Calculated properties

| Formula | Symmetry | System | Theory | Result |
|---|---|---|---|---|
| Ca2 Hf7 O16 (01-12) | No. 148 | O termination above O, O, Hf and Ca | r2SCAN meta-GGA | outward displacement of the outermost O atoms relative to the slab centre 0.04 Å |
| Bi5 La3 Mg1 (10-10) | No. 193 | La termination above Bi | r2SCAN+rVV10 | outward displacement of the outermost La atoms relative to the slab centre -0.31 Å |
| YAuGe | P63mc | (10-10) surface, ending in half a plane of Y over AuGe | r2SCAN meta-GGA | surface formation energy 1.49 J/m² |
| HfTiN | Cmmm | - | r2SCAN meta-GGA | density of states at the Fermi energy including spin-orbit interaction 0.42 per eV per atom; cohesive energy per atom with spin-orbit coupling (SOC) 6.55 eV/atom |